Simulation summary

Al_ad on free-standing ML 2H-WSe2 / dielectric-dependent range-separated hybrid r2SCAN / stable charge state at midgap Fermi level: 1 e / highest accessible stable charge state q: 1 e / most negative thermodynamically stable charge: -1 e
gas-phase dissociative electron attachment e⁻ + Zn(CH2Ph)Cl → ZnCl + CH2Ph⁻ / ωB97M-V//ωB97X-D3(BJ) (remark: not checked against measurements) / E_th (thermochemical, 0 K): 1.77 eV
cubic Y2O3, silicon-aluminum pair (SiY–AlY), charge -1, C1 symmetry, local vibrational mode: the highest of 5 found about its light atoms / RPBE at r2SCAN's lattice (remark: its lab check passed, but had no case like this; the structure may be metastable in r2SCAN) / harmonic vibrational frequency: 689 cm^-1
silanol-terminated SiO2 (α-cristobalite, (101) face) with 4.9 single ≡Si–OH sites per nm², N atom (in C6H20HfN3O3Sn; bonded to 2 C, Sn and Hf) of the adsorbed product of the step Hf-O-H* + Sn(NMe2)4 → Hf-O-Sn(NMe2)3* + HNMe2 (earlier: HfCl4 binds at O-H and loses Cl as HCl, then H2O replaces the grafted group's Cl with OH, releasing HCl (three times)), coverage 0.61 per nm² / r2SCAN ΔSCF on r2SCAN+rVV10 geometries (remark: not checked against measurements; the product may have lower forms) / N 1s BE shift vs. N bonded to 2 C and Sn in Sn(NMe2)4(g): 1.22 eV / N 1s core-level shift in the initial-state approximation, referenced to N bonded to 2 C and Sn in gaseous tetrakis(dimethylamino)tin: 1.89 eV / final-state (screening) part of the N 1s shift (relative to N bonded to 2 C and Sn in gaseous Sn(NMe2)4): -0.67 eV
Ni_Al in the topmost plane of θ-CuAl2(001) (Al termination) / rev-vdW-DF2 (remark: this method missed its lab check on pure metals) / substitutional formation energy referenced to ferromagnetic solid Ni and to solid Al: -0.05 eV / ΔE_seg (this site minus the equivalent site at 4.7 Å depth): -0.03 eV
o-Hf0.5Zr0.5O2 (Pca2₁, polar), (001) film at 0% biaxial strain, one quasi-random Hf16Zr16O64 cell, uniform polarization reversal with oxygen crossing the cation planes, through Pbcm / r2SCAN+rVV10 (remark: this method missed its lab check; real films switch at far lower fields) / E_c,int from the path's maximum slope, forward direction: 15.8 MV/cm / backward intrinsic coercive field (maximum-slope estimate from the switching path): 15.8 MV/cm
ion-pair production in the gas phase (e + GaH(NH3) → Ga(NH3)⁺ + H⁻ + e) / B2GP-PLYP-D3(BJ)//ωB97X-D3(BJ) (remark: not checked against measurements) / E_th (thermochemical, 0 K): 7.18 eV
Ta in place of one Cu atom 2.5 Å below the Cu(110) surface / BEEF-vdW on rescaled rev-vdW-DF2 geometries (remark: the same calculation in rev-vdW-DF2 missed its lab check on pure metals) / formation energy of substitutional Ta on the Cu site (referenced to the elemental solids): 1.08 eV / ΔE_seg (this site minus the equivalent site at 3.7 Å depth): -0.20 eV
β-Si3N4(0001) surface with OH and NH densities of 6.0 and 6.0 nm⁻², respectively, reaction O-H* + HfCpCl3 → O-HfCl3* + CpH (HfCpCl3 = trichloro(cyclopentadienyl)hafnium), 1.50 nm² cell / optB88-vdW//r2SCAN+rVV10 (remark: not checked against measurements; the slab has a lower form) / energy change of reaction from isolated reactants to adsorbed products: -0.72 eV / reaction energy to the fully separated products, referenced to the separated reactants: -0.14 eV / desorption energy of the gaseous by-product: 0.58 eV
monoclinic ZrO2, titanium dopant on a zirconium site (TiZr), charge +1, spin 1/2, about C1 symmetry, nucleus: Zr with 7 O at 2.04 to 2.26 Å, 2.26 Å from the atom with the most spin / r2SCAN on HSE06 geometries (remark: not checked against measurements; a lower, rearranged state exists) / ⁹¹Zr quadrupole coupling constant C_Q: -35.3 MHz
one Ru atom on free-standing nanoporous graphene with a H-terminated one-ring pore (6 C atoms removed, 6 rim atoms each bonded to one H) / rev-vdW-DF2 on r2SCAN+rVV10 geometries (remark: the same calculation in r2SCAN+rVV10 missed its lab check; a lower path may be missing; an electronic state is unsure) / ΔE_TS for atom permeation, referenced to the gas-phase atom: -1.22 eV / energy change from an adatom on the pristine sheet to the transition state for crossing the sheet: 0.60 eV
neutral K atom interacting with a neutral Y atom in vacuum, lowest electronic state found, relative to the separate atoms / scalar-relativistic CCSD(T) (remark: not checked against measurements) / interaction energy at a separation of 1.5 Å: 24.50 eV / interaction energy at a separation of 1.6 Å: 17.75 eV / interaction energy at a separation of 1.8 Å: 9.355 eV / interaction energy at a separation of 2 Å: 4.969 eV / interaction energy at a separation of 2.2 Å: 2.742 eV / interaction energy at a separation of 2.4 Å: 1.564 eV
low-density a-InGaZnO4 (5.53 g/cm³) with interstitial H, 168-atom sample no. 5 / HSE06 (relaxed in HSE06) (remark: a learned potential made the glass; not checked against measurements; the RPA puts such levels lower in energy) / level depth E_C − ε(+1/-1) with each charge at its own most stable site (charge -1 limited to the hydride form): -0.64 eV / energy of the conduction band minimum relative to the (+1/-1) transition level, between each charge state's most favourable site: -0.36 eV
N dangling bond (backed by three Ga) with added H near the interface of SiO2 on the polar faces of Al0.25Ga0.75N, 1.1 Å into the Al0.25Ga0.75N from interface 2, the N face, (000-1), of Al0.25Ga0.75N against SiO2 / HISS (remark: one site in one model; the defect moves or rebonds away from this site; a lower structure may be missing; not checked against measurements) / hydrogen binding energy (positive when bound, relative to the free atom) for a charge-conserving reaction at q = +1: 3.48 eV / energy cost of removing the bound H as a free atom with the Fermi energy at the valence band edge E_v of Al0.25Ga0.75N: 3.48 eV
CaMgPb in Pnma, r2SCAN structure, axes b < a < c / HSE06 (remark: its Fermi surface is small, so slight doping could change this greatly) / ballistic-limit conductance per cross-sectional area, current crossing the (001) plane: 0.00799 ×10¹⁵ S/m² / ballistic-limit conductance per cross-sectional area, current crossing the (100) plane: 0.00808 ×10¹⁵ S/m² / ballistic-limit conductance per cross-sectional area, current crossing the (010) plane: 0.00616 ×10¹⁵ S/m² / ballistic-limit conductance per cross-sectional area, current crossing the (110) plane: 0.00740 ×10¹⁵ S/m² / ballistic-limit conductance per cross-sectional area, current crossing the (101) plane: 0.00898 ×10¹⁵ S/m² / ballistic-limit conductance per cross-sectional area, current crossing the (011) plane: 0.00646 ×10¹⁵ S/m²
AlMe3 adsorbed on bare monoclinic WO3(001), coverage 0.92 per nm², intact / r2SCAN+rVV10 (remark: the gap nearly closes, so it's sensitive to the cell and method; at best metastable, as a reacted form is lower in r2SCAN+rVV10) / shortest bond from adsorbate Al to surface O: 1.92 Å / largest change in Al-C bond length on adsorption: 0.054 Å / largest change in C-H bond length on adsorption: 0.011 Å